Calculated properties

When interstitial H (charge -1; 8.9 Å into the Si from the interface; nearest its centre are H at 0.0 Å, Si at 1.7 Å and Si at 2.5 Å) in a stack of (001)Si/SiO2 structure is calculated with PBEsol on HSE06 geometries (remark: atoms' shifts narrowly missed their lab check; one small model of the interface), the defect-induced Si 2p BE shift without final-state effects (mean of 4 atoms 4.4 Å from the defect center) is -0.27 eV.